DFT results

Formula; Space group; Functional; Result
Al2 Cu1 Zr1; P4/mmm; DFT-r2SCAN; resistivity times mean free path along worst axis 16.6 ×10⁻¹⁶ Ω m²
RhPd2PtGe2; Pmc21; DFT-r2SCAN; resistivity times mean free path along worst axis 49.0 ×10⁻¹⁶ Ω m²
Cu1 Sc1 Ti1; P4/nmm; DFT-r2SCAN; "resistivity times mean free path along worst axis 20.8 ×10⁻¹⁶ Ω m²; spin polarisation of current -7 %"
Cu2 La3; P4/mbm; DFT-r2SCAN; resistivity times mean free path along worst axis 18.4 ×10⁻¹⁶ Ω m²
As1 Ba1 O6 Pt1; P312; DFT-r2SCAN; "resistivity times mean free path along worst axis 663 ×10⁻¹⁶ Ω m²; spin polarisation of current -100 %"
Co1 Ge2 Sr2; C2/m; DFT-r2SCAN; resistivity times mean free path along worst axis 83.4 ×10⁻¹⁶ Ω m²
Hf2 N1 Sn1; R3m; DFT-r2SCAN; resistivity times mean free path along worst axis 33.3 ×10⁻¹⁶ Ω m²
Au2 Cu6 Ga1; C2/m; DFT-r2SCAN; resistivity times mean free path along worst axis 14.2 ×10⁻¹⁶ Ω m²
Ir5 Ni1 Zn6; Cmmm; DFT-r2SCAN; resistivity times mean free path along worst axis 10.4 ×10⁻¹⁶ Ω m²
Si1 Te1 V1; P4/nmm; r2SCAN+rVV10; resistivity times mean free path along worst axis 52.3 ×10⁻¹⁶ Ω m²
Cu3 Ge4 Rh1 Y2; P4̄m2; DFT-r2SCAN; resistivity times mean free path along worst axis 17.5 ×10⁻¹⁶ Ω m²
Ta2W5Mo5; C2/m; DFT-r2SCAN; resistivity times mean free path along worst axis 11.6 ×10⁻¹⁶ Ω m²
Co9 Mg2 Y1; R3̄m; DFT-r2SCAN; "resistivity times mean free path along worst axis 19.3 ×10⁻¹⁶ Ω m²; spin polarisation of current 61 %"
Cr1 N2 Sr1; Cmce; DFT-r2SCAN; resistivity times mean free path along worst axis 391 ×10⁻¹⁶ Ω m²
La1 Pd5 Si2; Immm; DFT-r2SCAN; resistivity times mean free path along worst axis 25.9 ×10⁻¹⁶ Ω m²
Au1 Ba5 In4; P4/mmm; DFT-r2SCAN; resistivity times mean free path along worst axis 35.8 ×10⁻¹⁶ Ω m²
LuPt2Si2; P4/nmm; DFT-r2SCAN; resistivity times mean free path along worst axis 18.2 ×10⁻¹⁶ Ω m²
Au5 Ir2 La4; P2/m; DFT-r2SCAN; resistivity times mean free path along worst axis 39.4 ×10⁻¹⁶ Ω m²
W3Mo3Al2; R32; DFT-r2SCAN; resistivity times mean free path along worst axis 13.7 ×10⁻¹⁶ Ω m²
Ca2Au3Ga4Sb; P-4m2; DFT-r2SCAN; resistivity times mean free path along worst axis 32.1 ×10⁻¹⁶ Ω m²
Bi3 Sr1 Zr1; Pbcm; r2SCAN+rVV10; resistivity times mean free path along worst axis 283 ×10⁻¹⁶ Ω m²
Co3 Ga1; P6₃/mmc; DFT-r2SCAN; "resistivity times mean free path along worst axis 7.96 ×10⁻¹⁶ Ω m²; spin polarisation of current 60 %"
Ca2PdSn6; Amm2; DFT-r2SCAN; resistivity times mean free path along worst axis 66.3 ×10⁻¹⁶ Ω m²
La1 Nb4 O6; P4/mmm; DFT-r2SCAN; resistivity times mean free path along worst axis 37.7 ×10⁻¹⁶ Ω m²
C2 K3 O6; Pnnm; DFT-r2SCAN; "resistivity times mean free path along worst axis 262 ×10⁻¹⁶ Ω m²; spin polarisation of current -100 %"
In3 Li3 Pt2; R3m; DFT-r2SCAN; resistivity times mean free path along worst axis 14.7 ×10⁻¹⁶ Ω m²
Nb1 S6 Ta2; C2/m; r2SCAN+rVV10; resistivity times mean free path along worst axis 162 ×10⁻¹⁶ Ω m²
Cr9FeB6; I4/m; DFT-r2SCAN; resistivity times mean free path along worst axis 25.8 ×10⁻¹⁶ Ω m²
LaY3Mg; C2/m; DFT-r2SCAN; resistivity times mean free path along worst axis 92.2 ×10⁻¹⁶ Ω m²
Cu1 Ru1 Zr3; Cmcm; DFT-r2SCAN; resistivity times mean free path along worst axis 21.5 ×10⁻¹⁶ Ω m²
Al2 Hf3 In3; P6̄2m; DFT-r2SCAN; resistivity times mean free path along worst axis 46.8 ×10⁻¹⁶ Ω m²
Al2 Gd1 Hg1 Mg3 Y2; Amm2; DFT-r2SCAN; resistivity times mean free path along worst axis 88.1 ×10⁻¹⁶ Ω m²